According to r2SCAN+rVV10, C13H9Fe2NO6S (P-1) has a ΔH_f of -0.34 eV atom⁻¹. At the r2SCAN meta-GGA level, PuCsH2F6 (C2/c) shows a ΔH_f of -2.94 eV atom⁻¹. At the r2SCAN meta-GGA level, Al16Os7Sc6 (Fm-3m) shows a ΔH_f of -0.66 eV atom⁻¹. At the r2SCAN meta-GGA level, Zn23Zr6As (Fm-3m) shows a ΔH_f of -0.36 eV atom⁻¹. According to r2SCAN meta-GGA, Sr2IrPt3As4 (P-4m2) has a ΔH_f of -0.76 eV atom⁻¹. At the r2SCAN meta-GGA level, CoPd3Al6 (P3m1) shows a ΔH_f of -0.68 eV atom⁻¹. According to r2SCAN meta-GGA, Pt2NiTi (I4/mmm) has a ΔH_f of -0.80 eV atom⁻¹. According to r2SCAN+rVV10, SnPbAt4 (P2/m) has a ΔH_f of -0.47 eV atom⁻¹. According to r2SCAN meta-GGA, Am2TlF8 (C2/m) has a ΔH_f of -3.47 eV atom⁻¹. According to r2SCAN meta-GGA, PdBi2O4 (Pbca) has a ΔH_f of -1.09 eV atom⁻¹. According to r2SCAN meta-GGA, Al2Ni9Nb (P4/mmm) has a ΔH_f of -0.39 eV atom⁻¹. At the r2SCAN meta-GGA level, Y3GeOS (P2_1/m) shows a ΔH_f of -2.17 eV atom⁻¹. At the r2SCAN+rVV10 level, trigonal Bi2Pt (P31m) shows a ΔH_f of -0.22 eV atom⁻¹. At the r2SCAN+U level, NiCuO2 (P6_3/mmc) shows a ΔH_f of -0.92 eV atom⁻¹. At the r2SCAN meta-GGA level, Ta5S8 (P63/mmc) shows a ΔH_f of -1.24 eV atom⁻¹. According to r2SCAN meta-GGA, Pd5TlSe (P4/mmm) has a ΔH_f of -0.26 eV atom⁻¹. According to r2SCAN meta-GGA, K4Cd2PbSn (Amm2) has a ΔH_f of -0.28 eV atom⁻¹. According to r2SCAN meta-GGA, Mn4Co11Ga5 (R-3m) has a ΔH_f of -0.21 eV atom⁻¹. At the r2SCAN meta-GGA level, Au2Cu2Ni (C2/m) shows a ΔH_f of 0.03 eV atom⁻¹. At the r2SCAN+rVV10 level, CdTbCsSe3 (Cmcm) shows a ΔH_f of -1.61 eV atom⁻¹. At the r2SCAN meta-GGA level, Ta2RaK2O7 (I4/mmm) shows a ΔH_f of -2.94 eV atom⁻¹. According to r2SCAN meta-GGA, CrMoW (Amm2) has a ΔH_f of 0.15 eV atom⁻¹. At the r2SCAN+rVV10 level, SmKCs2Cl6 (Fm-3m) shows a ΔH_f of -2.52 eV atom⁻¹. According to r2SCAN meta-GGA, RuHgAg2F8 (P2/m) has a ΔH_f of -1.64 eV atom⁻¹.